Computed values

the first transition state in the aqueous oxidation of the Si-Si bond of Si(OH)-Si under the dimer of a nine-atom cage cut from Si(100) and capped with H (a cluster model of silicon) by H2O2, 3 further explicit waters, etchant at 1 mol/L, multistep oxidation; at this point: Si-O forms and H transfer; ωB97M-V/SMD//B3LYP-D4; Si(central)–Si(leaving) Wiberg index 0.82; central Si atomic charge (IAO) 0.68 e; IAO atomic charge on the departing Si atom 0.07 e; Wiberg index for the partially formed Si-O bond 0.32
O vacancy with added NH near the interface of amorphous Al2O3 on bixbyite In2O3(001), in the amorphous Al2O3, 0.1 Å away from interface 1; DFT-r2SCAN (remark: one site in one model; includes a wider rearrangement of the stack; not checked against measurements); binding energy (positive if bound) relative to a free NH radical, charge +1 before and after 3.03 eV; binding energy (positive if bound) relative to a free NH radical, charge 0 before and after 4.25 eV
SrCd2Ga2 [I4/mmm], r2SCAN-relaxed structure; DFT-r2SCAN; product of bulk resistivity and electron mean free path for current along a, with constant mean free path 17.5 ×10⁻¹⁶ Ω m²; resistivity–mean free path product for transport along c, constant-λ approximation 11.3 ×10⁻¹⁶ Ω m²; ρλ product (constant mean free path, from the direction-averaged conductivity) 14.8 ×10⁻¹⁶ Ω m²
short-circuited CoSi2(001)/Hf0.5Zr0.5O2(001)/CoSi2(001) capacitor with a ferroelectric Pca2_1 film and Si-terminated electrodes, 8 cation planes across the film, ordered alloy configuration, misfit taken up by straining the fluorite-type CoSi2, abrupt single-domain approximation, P measured from cubic fluorite; RPBE on r2SCAN+rVV10 geometries (remark: not checked against measurements; the electrode is strained by up to 5.1%); out-of-plane electric field Ez inside the film (negative if antiparallel to P) -0.5 MV/cm
the reaction SiCl2CH2CHCH2* → SiClCH2CHCH2* + Cl* on Ni-terminated δ-Ni2Si(100) (axes b < a < c); optB88-vdW//rev-vdW-DF2 (remark: not checked against measurements); reaction energy for separately adsorbed reactants and products 0.12 eV
hydroxylated monoclinic HfO2(001), with 7.6 bridging OH per nm², reaction O-H* + WF6 → O-WF5* + HF (first ligand exchange), simulation cell of area 1.06 nm²; RPBE//r2SCAN+rVV10 (remark: not checked against measurements; includes a rearrangement after desorption; other bonds change too); desorption energy of the gaseous byproduct -1.10 eV
gaseous tetrakis(ethylmethylamido)titanium (Ti(NEtMe)4), C atom (bonded to 3 H and C; one of 4 alike), gas phase, single molecule; HSE06 ΔSCF on r2SCAN+rVV10 geometries; binding energy Eb of the carbon 1s level with respect to the vacuum level on a scale anchored to one measured peak 289.99 eV; C 1s chemical shift referenced to the carbon atom bonded to 4 H in the free CH4 molecule -0.85 eV
sublimation 1/2 Hf2(dmap)2(OiPr)6(s) → HfC14H33NO4(g), ordered model of a disordered molecular solid, space group P-1, 2 formula units in the primitive cell, assumed isostructural with the zirconium analog; rev-vdW-DF2 (remark: this method missed its lab check on differences between like compounds; this functional's sublimation energies depend on the pseudopotentials); static energy of sublimation ΔE_sub, phonons and molecular vibrations excluded 167.7 kJ mol⁻¹; latent heat of sublimation at 298 K, estimated by subtracting 2RT from the static energy 162.7 kJ mol⁻¹
(2×2) oxygen-covered Ru(0001) surface at 1/4 monolayer coverage in hcp sites, reaction H2 → H* + H* (dissociative adsorption), surface supercell of 1.01 nm²; rev-vdW-DF2//r2SCAN+rVV10 (remark: r2SCAN+rVV10 missed its lab check on barriers); transition-state energy relative to the adsorbed state 0.10 eV; apparent barrier referenced to separated reactants -0.44 eV; reverse barrier height Eb,rev 0.12 eV
underdense amorphous InGaZnO4 of density 5.24 g/cm³, Ga atom (neighbours O at 1.81, 1.82, 1.84 and 1.86 Å; nearest metal In at 3.10 Å), pristine, quenched model 8; HSE06 ΔSCF on r2SCAN geometries (remark: not checked against measurements; a learned potential made the glass); Ga 2p core-level shift (CLS) from the mean Ga binding energy in the pristine film -0.16 eV
α-cristobalite SiO2(101) surface with 4.9 single silanol groups per nm², band of the Si-O stretch of OH bonded to Si (mixed with the motion of the slab's own bonds; one mode per cell) at the reacting site after the step O-Hf(C5H5)(NMe2)2* → O-HfH(C5H5)(NMe2)* + MeN=CH2 (earlier: HfCp(NMe2)3 binds at O-H and loses NMe2 as HNMe2), simulation cell of 1.6 nm²; DFT-PBEsol (remark: not checked against measurements; the product may have lower forms; rough, from few k-points); in-plane IR intensity per cell (x + y) 32 km/mol
Si0.5Ge0.5(001)-(2×1) at the Si in-plane lattice parameter (ε = −2.0%), otherwise clean, reaction SiH2Cl* → SiH2* + Cl* (decomposition of an adsorbed fragment; the group's Cl moves to a surface Si atom that is three or more bonds from its site, and its Si atom bonds to a surface Ge atom that is two bonds from its site) at the two atoms of one dimer (Si-SiH2Cl and Si-Cl), surface supercell of 2.36 nm²; r2SCAN+rVV10 (remark: this method missed its lab check on barriers; a state with two lone dangling bonds may have a lower, spin-polarized form; one random arrangement of the alloy; the reference surface relaxed to a lower form); energy barrier 0.85 eV; reverse barrier height Eb,rev 1.07 eV
corundum (Al2O3), Be_Al, q = -1, Be displaced from the lattice site, without electron-phonon scattering, isotropic average; PBEsol (partly with r2SCAN force constants) + T-matrix and Boltzmann transport (remark: the same calculation in r2SCAN missed its lab check on dopants that give free carriers; the defect's scattering is probably a little low); defect density required to reduce the lattice thermal conductivity by 10% at 300 K 6.8e+19 per cm³
the intermediate in the aqueous cleavage of the Si-N bond of SiCl(OH)2-NHSiH3 (a cluster model of nitride with leftover Cl) by HF with H3O⁺, 3 further explicit waters, etchant at 1 mol/L, its parts already together, associative path; at this point: adduct; ωB97M-V/SMD//B3LYP-D4; Si-N WBO (bond to leaving group) 0.46; central Si atomic charge (IAO) 1.80 e; IAO atomic charge on the departing N atom -0.93 e; Wiberg bond order (WBO) of the new silicon–fluorine bond 0.59
W [Im-3m], substitutional Ga on the W site at the 1/2⟨111⟩ edge dislocation, b = 1/2⟨111⟩, line direction ⟨112⟩, slip plane (110), defect spacing of 7.7 Å along the line; RPBE on PBEsol geometries (remark: the same calculation in r2SCAN missed its lab check); dislocation binding energy Eb (Eb > 0 means attraction) 0.97 eV
non-crystalline In–Ga–Zn oxide with [In]:[Ga]:[Zn] = 2:1:1, O atom (bonded to 1 In, 1 Ga and 1 Zn; 2.74 Å from the defect) at an O vacancy (charge +2; the missing O was bonded to 4 In; nearest metals In at 2.1 Å, In at 2.2 Å, In at 2.6 Å, In at 2.9 Å and In at 3.5 Å); HSE06 on r2SCAN geometries (remark: such values missed their lab check; a learned potential made the glass); ¹⁷O QCC (C_Q) 3.15 MHz